[GGA-PBEsol] cubic Y₂AuMg (space group Fm-3m): density of states within about 0.2 eV of the Fermi level = 0.872 states/eV per atom, mean Fermi velocity = 3.257 10⁵ m/s